Simulation summary

| Compound | Space group | Case | Theory | Remark | Result |
|---|---|---|---|---|---|
| YCuMnGe2 | #119 | neutral germanium-on-manganese antisite defect (Ge_Mn), 25-atom cell, from the pure elements | DFT-r2SCAN | - | E_form 1.85 eV |
| rubidium aluminate | #122 | - | HSE12s | - | calculated bandgap energy 5.91 eV |
| Co8In(001) surface | #139 | 3.6 Å film | DFT-PBEsol | - | mean distance to the closest neighbouring atom 2.363 Å; z_max − z_min of the slab's atomic positions 3.024 Å; separation of the closest pair of atoms 2.313 Å |
| Sc8C2N3 | #12 | - | DFT-PBEsol | - | average volume per atom 14.7 Å³/atom |
| ZrRuAl | P31m | neutral Zr vacancy, 27-atom cell, from the pure elements | PET-OMat-S (machine-learned potential) | - | E_form 3.55 eV |
| AgGeTaO5 | C2/c | Pt substituting for Ag, 1 in 4 | DFT-PBEsol | - | calculated widest DOS gap near the Fermi level EF 0.620 eV; calculated highest occupied to lowest unoccupied eigenvalue gap 0.620 eV |
| Sc2Co3Si | #194 | germanium-on-silicon substitution (Ge_Si), 1 in 6 | r²SCAN+rVV10 | - | mean density of states in a window of roughly ±0.4 eV centred on EF 0.943 states/eV per atom |
| Hf2ZrSnS8 | #12 | freestanding sheet, 3 layers | HSE12 | - | conduction-band effective mass 0.36 m₀ |
| RuCd2C6N6 | #162 | arsenic-on-nitrogen substitution (As_N), 1 in 18 | r²SCAN+D3(BJ)-ATM | - | ΔE_sub 3.35 eV |
| Ca2PbI6 | #162 | freestanding sheet, 3 layers | rVV10 | - | conduction band minimum below the vacuum level 3.25 eV |
| MgPb2SnS4 | #2 | neutral magnesium self-interstitial (Mg_i), 32-atom cell, from the pure elements | DFT (LDA) | doubtful: it includes the strain energy of another functional's geometry | E_form 0.91 eV |
| CaPdIn2 | - | (001) slab, about 8 Å thick, with Sn for the outermost In | DFT-HSE06 | - | calculated bandgap energy 0.00 eV |
| CuC4N2H4Cl2 | - | sheet | TASK | - | calculated widest DOS gap near the Fermi level EF 1.087 eV; calculated highest occupied to lowest unoccupied eigenvalue gap 1.087 eV |
| Ba2MgAu4Si3 | #115 | neutral nitrogen interstitial defect (N_i), 40-atom cell | r²SCAN+SOC | - | mean density of states in a window of roughly ±0.4 eV centred on EF 0.360 states/eV per atom |
| Ti5CrN6(010) surface | #12 | 4.4 Å film | DFT-HSE06 | not the ground state | calculated bandgap energy 0.00 eV |
| TiCoGe | Pnma | Al substituting for Ge, 1 in 8 | DFT-PBEsol | - | mean density of states in a window of roughly ±0.4 eV centred on EF 0.752 states/eV per atom |
| MoAl4 | I4/m | (101) surface, 12.4 Å film | DFT-PBEsol | - | electron work function 4.25 eV |
| Rh3Cu4(110) surface | #139 | 7.5 Å film | DFT (LDA) | - | electron work function 5.16 eV |
| CaRh2Al2 | P4/mbm | (100) surface, 3.7 Å film | DFT-PBEsol | - | γ_surf 2.02 J m⁻² |
| Hf2Nb3C2N3 | #12 | - | DFT-PBEsol | - | minimum optical phonon frequency ω_min at the Γ point (imaginary modes negative) 77.78 cm^-1 |
| TaNb3Mo4 | #47 | neutral molybdenum-on-niobium antisite defect (Mo_Nb) (site 1 of 2), 32-atom cell | DFT-PBEsol | - | mean density of states in a window of roughly ±0.4 eV centred on EF 0.657 states/eV per atom |
| YPd6Ga4 | #187 | neutral gallium-site vacancy (V_Ga) (9-fold site), 33-atom cell, from the pure elements | DFT-r2SCAN | - | E_form 2.16 eV |
| PbCdZn2Se4(100) surface | #82 | 15.3 Å film | DFT-HSE06 | - | mean distance to the closest neighbouring atom 2.517 Å; z_max − z_min of the slab's atomic positions 15.65 Å; separation of the closest pair of atoms 2.385 Å |
| Ta3V3Si2Ge | #174 | - | PBEsol+SOC | - | total magnetic moment per atom 0.26 Bohr magnetons per atom |